Simulation summary

Calculations on Sc5InAlN7 [Cm] ((001) biaxial strain, ε = -0.8%) with r2SCAN yield a mean electron effective mass of 0.43 electron masses.
With GLLB-SC, we obtain for a 2D sheet of NbWReS6 (biaxially strained in plane by +1.2%) a mean electron effective mass of 1.13 electron masses.
With r2SCAN, we obtain for Ga2AlN3 [P63mc] a mean electron effective mass of 0.23 electron masses.
Calculations on ordered AlP0.5Sb0.5 [P3m1] (-1.5% strain along [11-20], no Poisson relaxation) with MS2 yield a mean electron effective mass of 0.19 electron masses.
With PBE+D3(BJ), we obtain for InGa2AlSe4 [P3m1] (biaxially strained by +2% in the (0001) plane, cell otherwise fixed) (remark: doubtful) a mean electron effective mass of 0.10 electron masses.
Calculations on BaSrTi2O6 [Pm] with PBE yield a mean electron effective mass of 0.77 electron masses.
Calculations on NaNbSe2 [P63/mmc] with vdW-DF-cx yield a mean electron effective mass of 0.55 electron masses.
With PBEsol, we obtain for rhombohedral perovskite KNbO3 a mean electron effective mass of 0.89 electron masses.
Calculations on HfWO5 [I4mm] with PBEsol yield a mean electron effective mass of 0.44 electron masses.
With GLLB-SC, we obtain for Mg3PSb [P3m1] a mean electron effective mass of 0.33 electron masses.
With PBE, we obtain for MgCdZn4O6 [P2/m] ((001) biaxial strain, ε = +1.6%) a mean electron effective mass of 0.18 electron masses.
With PBE, we obtain for Li2MgSi2O6 [R-3] (at a pressure of 12 GPa) a mean electron effective mass of 0.53 electron masses.
With r2SCAN, we obtain for Sn3ZnS4 [P3m1] a mean electron effective mass of 0.90 electron masses.
With rVV10, we obtain for SiS2-type BeCl2 (biaxially strained by +2% in the (100) plane, cell otherwise fixed) a mean electron effective mass of 0.42 electron masses.
With LDA, we obtain for ordered BaTe0.25Se0.75 [Pm-3m] a mean electron effective mass of 0.33 electron masses.
Calculations on CsNaHI [P4mm] with LDA yield a mean electron effective mass of 0.45 electron masses.